Q: What does CCSD(T)//ωB97X-D3(BJ) give for the reaction VH$_4$(g) + e⁻ → VH$_3$⁻(g) + H(g) (remark: not checked against measurements)?
A: The thermochemical onset at 0 K is 0.31 eV.

Task: estimate the ωB97M-V//ωB97X-D3(BJ) result for the gas-phase dissociative ionization e⁻ + Rh(MeCp)(C2H4)2 → Rh(C2H4)2⁺ + MeCp + 2 e⁻ (remark: not checked against measurements; a ground state's spin is unsure).
Answer: thermochemical onset at 0 K 10.27 eV

Q: What does r²SCAN-D4//ωB97X-D3(BJ) give for the gas-phase ion-pair process e⁻ + Sn(NH$_2$)$_2$ → Sn(NH$_2$)⁺ + NH$_2$⁻ + e⁻ (remark: not checked against measurements)?
A: The thermochemical onset at 0 K is 9.25 eV.

Task: estimate the B2GP-PLYP-D3(BJ)//ωB97X-D3(BJ) result for the gas-phase dissociative ionization e⁻ + ZrMeCl3 → ZrMeCl2⁺ + Cl + 2 e⁻ (remark: not checked against measurements).
Answer: thermochemical onset at 0 K 12.45 eV

Task: estimate the ωB97M-V//ωB97X-D3(BJ) result for the gas-phase dissociative electron attachment e⁻ + LaCl3(SMe2) → LaCl3⁻ + Me2S (remark: not checked against measurements).
Answer: thermochemical onset at 0 K -0.29 eV

Task: estimate the ωB97M-V//ωB97X-D3(BJ) result for the gas-phase dissociative electron attachment e⁻ + Hmmp → CH3OCH2C(CH3)OH + CH3⁻ (parent molecule: 1-methoxy-2-methyl-2-propanol) (remark: not checked against measurements).
Answer: thermochemical onset at 0 K 3.57 eV

Q: What does r²SCAN-D4//ωB97X-D3(BJ) give for the gas-phase dissociative electron attachment e⁻ + PtOF → PtO + F⁻ (remark: not checked against measurements; a ground state's spin is unsure)?
A: The thermochemical onset at 0 K is 0.62 eV.

Task: estimate the B2GP-PLYP-D3(BJ)//ωB97X-D3(BJ) result for dissociative electron attachment to gas-phase Ti(NCO)$_4$ forming NCO⁻ and Ti(NCO)$_3$ (remark: not checked against measurements).
Answer: thermochemical onset at 0 K 0.79 eV